{"formula": "hexagonal Mn2 S1 Se1", "sg": "P-6m2, hexagonal", "case": "uniaxially strained by -1% along [1-100]", "xc": "PBEsol", "theoretical energy band gap [eV]": 0.0}
{"formula": "tetragonal F4 Mg1 Na2", "sg": "I4/mmm, tetragonal", "xc": "PBEsol", "electron effective mass m* [mₑ]": 0.56}
{"formula": "monoclinic Hf1 N1 Ta1", "sg": "Pm, monoclinic", "case": "Pm chemical order, 42% hetero-pairs", "xc": "MACE-MPA-0 (machine-learned potential)", "energy relative to the Pm ordering with 50% unlike pairs [meV per atom]": 5.288}
{"formula": "monoclinic C1 Hf2 N1 Ti2", "sg": "Pm, monoclinic", "xc": "MACE-MPA-0 (machine-learned potential)", "average volume per atom [Å³ per atom]": 14}